Computed values

| formula | space group | case | functional | remark | static permittivity | experiment |
|---|---|---|---|---|---|---|
| Zr2Pt2SnSi | R3m | - | DFT-PBEsol | - | 20.8 | - |
| Ag2CdZn3AlGaS8 | P1 | - | DFT-PBEsol | - | 9.1 | - |
| SiGe3N4O2 | P1 | - | DFT (r2SCAN) | - | 6.8 | - |
| RbLiPdF6 | P312 | - | r2SCAN+D3(BJ)-ATM | - | 4.7 | - |
| wolframite-type magnesium wolframate | P2/c | under biaxial strain of -0.8% in the (001) plane | DFT-PBEsol | - | 13.8 | unstrained MgWO4 (P2/c): static permittivity 18 (298 K, component eps11, 5-500 kHz) |
| Ca2Hf3O8 | C2/m | - | DFT (r2SCAN) | - | 14.5 | - |
| NaAlAsH | P63mc | at a pressure of 6 GPa | DFT-PBEsol | - | 9.8 | - |
| chalcopyrite CuBSe2 | - | uniaxial [110] strain of +1.5% | DFT (r2SCAN) | - | 9.9 | - |
| SrLaAuSTe2 | Cmcm | - | DFT-PBEsol | doubtful | 18.4 | - |
| CdBe3STe3 | R3m | - | DFT-PBEsol | - | 9.9 | - |
| Cs2MgI2Br2 | I4/mmm | - | DFT-PBEsol | - | 7.7 | - |
| scheelite-type ScVO4 | I41/a | +0.75% biaxial strain in the (001) plane | DFT-PBEsol | - | 24.2 | - |